Computed values

Calculations on BaSrZn2SiAl [P3m1] with PET-MAD-S 1.6 (machine-learned potential) yield a lowest optical phonon at the zone centre (negative if imaginary) of 72.11 cm⁻¹. Calculations on ScPt6Cu [P4/mmm] with BEEF-vdW yield a volume of 15.7 Å³/atom. Calculations on CaLa2Ga3 [P4/mmm] (+1.2% uniaxial strain along [001]) with r²SCAN yield a lattice constant a of 3.693 Å, a lattice constant c of 11.47 Å, a density of 5.594 g/cm³, a mean distance to the nearest neighbour of 3.216 Å, a shortest distance from Ca to its first shell of neighbours of 3.152 Å and a longest distance from Ca to its first shell of neighbours of 3.152 Å. Calculations on Pb2HgSe2Te [P-3m1] with CAM-B3LYP+SOC yield a computed smallest direct gap of 2.669 eV.